Computed values

rev-vdW-DF2 predicts that the sublimation 1/2 Ga2(C6H14NO)2(Me)4(s) → GaC8H20NO(g) (C6H14NO has SMILES CC(C)N([O-])C(C)C) (P-1 molecular crystal, 1 f.u. per primitive unit cell, hypothetical packing using the Al analogue as template) (remark: this method missed its lab check on differences between like compounds) has a zero-point energy contribution to the sublimation enthalpy of -6.6 kJ mol⁻¹.

r2SCAN+rVV10 gives the band of the Si-O stretch of OH bonded to Si (the lower in wavenumber of 2 such; 8 modes per cell) at the reacting site before the step O-H* + MoO2Cl2 → O-MoO2Cl* + HCl on 4H-SiC(0001), with one OH on each top Si atom (1.0 nm² cell) (remark: an idealized termination) an average bond length for the stretching mode of 1.654 Å and a Cartesian IFC between the bonded atoms in the bond direction of 23.5 eV/Å².

LAK on r2SCAN geometries predicts that an H atom (of a hydroxyl; nearest O at 0.973 and 2.41 Å; its O has In at 2.24 Å (which has 6 O), In at 2.30 Å (6 O), In at 2.32 Å (5 O)) at interstitial H (charge -1; as a hydroxyl; nearest metals In at 2.6 Å, In at 3.0 Å, In at 3.0 Å, In at 3.3 Å and In at 3.3 Å) in indium zinc oxide (amorphous, 5 In per 1 Zn) (remark: such values missed their lab check, which had only other elements; a learned potential made the glass; the structure isn't a minimum in HSE06; it may ionize in a larger cell; metals trap two of the electrons, and in HSE06 such forms are almost never as stable as charge +1; includes a lasting rearrangement of the glass) has a NQCC C_Q for ²H of 0.279 MHz and a η (EFG) of 0.01.

ωB97M(2) with measured sublimation enthalpies gives the reaction Cu(acac)2(g) → Cu(s) + 3/2 Hacac(g) + 1/2 CH2CO(g) + 1/2 C2H2(g) + 1/2 CO(g) (Hacac: acetylacetone (enol), acac: acetylacetonate) (remark: the same calculation in ωB97M-V missed its lab check) a reaction enthalpy ΔH at T = 298 K of 1.46 eV.

HSE06 hybrid DFT gives the F_O-Y_Zr complex in baddeleyite (zirconia) (charge -1, spin 1/2, on the O site with 3 Zr at a mean 2.09 Å, about C1 symmetry, nucleus: Zr with 7 O at 2.05 to 2.30 Å, 3.31 Å from the atom with the most spin) (remark: hardly checked against measurements for such a metal; much of the isotropic part may be the PAW potential's error; the isotropic part is numerically unsure by about 3 MHz; the orbital term is left out, and may be large; the isotropic part lacks core polarization) a ⁹¹Zr Fermi contact term A_iso of 10.3 MHz.

binary-encounter-Bethe (BEB) theory on G0W0 levels//ωB97X-D3(BJ) predicts that gaseous BMe2F (name: fluorodimethylborane) (remark: this method missed its lab check) has a σ_max (total electron-impact ionization) of 8.94 Å².

r2SCAN+rVV10 predicts that the band of the skeletal bend at CH bonded to two C and Hf (the 2nd highest in wavenumber of 3 such; one mode per cell) at the reacting site after the step O-H* + Hf(MeCp)2Me(OMe) → O-Hf(MeCp)Me(OMe)* + MeCpH on (101)-oriented alpha-cristobalite SiO2 with 4.9 Q3 Si-OH surface sites per nm² (cell covering 1.6 square nanometres) (remark: such values missed their lab check in r2SCAN+rVV10; the product may have lower forms) has a harmonic wavenumber of 629 cm⁻¹ and a harmonic wavenumber ν̃ of the deuterated analogue (D instead of H) of 554 cm⁻¹.

r2SCAN + one-dimensional multiphonon theory with HSE06 coupling predicts that N on O's site next to a vacancy of O in alpha-Al2O3 (space group R-3c) (net spin 1 μB at charge 0 and 0 μB at charge -1) (remark: such values missed their lab check badly, and real capture can be far faster) has a direct nonradiative multiphonon electron capture cross section at room temperature, initial charge state 0 of 4.9e-18 cm².

r2SCAN molecular dynamics gives the recoil ejection of HfF from the surface of reconstruction of clean monoclinic HfO2(001) in which 2 F were then put in place of O at 11.4 per nm² (outward-normal kick to the whole HfF group incl. shared ligands, 3 Hf-O, 3 Hf-F and 1 F-Hf bonds to the surface, Hf 1.41 Å below the highest atom, 1.06 nm² cell, 0 K, one trajectory, 22.13 eV recoil, departing fragment = kicked atoms plus ligands that stayed on them, minus any that broke away) (remark: may be off, as the trajectory didn't conserve energy well) a highest inward force on the departing fragment of 8.42 eV/Å and a fragment rise at F_max of 0.67 Å.

r2SCAN+rVV10 gives a loss peak (mostly the antisymmetric deformation of CH3 bonded to N) in the infrared difference spectrum (after less before, reacting groups only, field normal to the surface, 20 cm-1 line width) of the step NMe2* + H* → HNMe2 (earlier: HNMe2 dissociates at a bond to H) on pristine Rh(111) (cell covering 1.0 square nanometres) (remark: such values missed their lab check in r2SCAN+rVV10; the product may have lower forms) a harmonic wavenumber of 1469 cm⁻¹.

HSE06 on r2SCAN geometries predicts that an In atom (neighbours O at 2.01, 2.04, 2.05, 2.23 and 2.43 Å; nearest metal Ga at 3.28 Å; 2.23 Å from the defect) at an O vacancy (charge +2; the missing O was bonded to 3 In and 1 Ga; nearest metals In at 1.9 Å, In at 2.2 Å, Ga at 2.4 Å, In at 2.6 Å and In at 3.3 Å) in indium gallium oxide (amorphous, 3 In per 1 Ga) (remark: such values missed their lab check, which had only other elements; a learned potential made the glass) has a nuclear quadrupole interaction constant C_Q(¹¹⁵In) of 284 MHz and a η (EFG) of 0.12.

HSE06 hybrid DFT gives B on N's site next to interstitial H in h-BN (space group P63/mmc) (at the measured lattice, charge 0, spin 1/2, about Cs symmetry, nucleus: B with 1 H at 1.24 Å and 3 B at 1.59 to 1.69 Å, part of the defect and with the most spin) a ¹¹B nuclear quadrupole coupling eQV_zz/h of -3.61 MHz, a quadrupole asymmetry parameter of 0.71, a spin density integrated over the atom's Voronoi cell of 0.415 electrons, a l = 0 projected spin population in the atom's PAW sphere of 0.018 electrons and an integrated p spin density inside the atomic PAW sphere of 0.261 electrons.

CCSD(T)//ωB97X-D3(BJ) gives the gas-phase ion-pair formation e⁻ + IrMe(CO)3 → Ir(CO)3⁻ + CH3⁺ + e⁻ (remark: not checked against measurements) a thermochemical onset at 0 K of 10.06 eV.

harmonic transition-state theory on rev-vdW-DF2 gives the surface reaction CH3CH(CH3)OH_ads → CH3C(CH3)OH_ads + H_ads on Ru(0001) with 2.9 × 10¹⁴ cm⁻² of preadsorbed CH2CHCH2 (1.02 nm² of surface per periodic cell) (remark: this method missed its lab check on clean surfaces' barriers; may be too fast, as any rise to the separated fragments isn't counted) a log10 of the forward rate constant in s⁻¹ at 200 °C of 3.3, a log10 of the forward rate constant in s⁻¹ at 300 °C of 4.9 and a log10 of the forward rate constant in s⁻¹ at 400 °C of 6.0.

PBEsol on HSE06 geometries predicts that Ga on Al's site next to Zn on Al's site in wurtzite AlN (space group P63mc) (charge 0, spin 1/2, about Cs symmetry, nucleus: N with 3 Al at 1.90 Å and 1 Zn at 2.21 Å, with the most spin) has a ¹⁴N isotropic hyperfine coupling constant of 11.0 MHz, a nitrogen-14 anisotropic hyperfine parameter (A∥ − a)/2 of 19.2 MHz, a CQ(¹⁴N) of 3.66 MHz and a spin density integrated over the atom's Voronoi cell of 0.404 electrons.

transition-state theory with Eckart tunneling on ωB97M-V//ωB97X-D3(BJ) predicts that the gas-phase abstraction reaction between Cu(Me-amd) and NH2 producing Cu(CH3NC(CH2)NCH3) plus NH3 (Me-amd: N,N'-dimethylacetamidinate) (remark: not checked against measurements; overstated, as the saddle lies below the reactants; the pair may be trapped as a complex) has a decadic logarithm of the reaction rate constant in cm³ per molecule per second at 100 °C in the high-pressure limit of -14.5, a decadic logarithm of the reaction rate constant in cm³ per molecule per second at 200 °C in the high-pressure limit of -14.6, a decadic logarithm of the reaction rate constant in cm³ per molecule per second at 300 °C in the high-pressure limit of -14.6 and a decadic logarithm of the reaction rate constant in cm³ per molecule per second at 400 °C in the high-pressure limit of -14.6.